Computed values

We ran PBEsol on the band of the C-C stretch of CH3 bonded to C (mixed with the rock of CH3 bonded to C; one mode per cell) at the reacting site before the step O-H* + O-Ru(EtCp)* → (O)2Ru* + EtCpH (earlier: Ru(EtCp)(dmpd) binds at O-H and loses dmpd as Hdmpd; dmpd = 2,4-dimethylpentadienyl) on amorphous SiO2 surface carrying 4.1 × 10¹⁴ OH/cm² (1.5 nm² surface cell) (remark: not checked against measurements; one small patch, and a learned potential made the glass; rough, from few k-points) and found that its infrared intensity (per cell, summed over both in-plane directions) is 20 km/mol.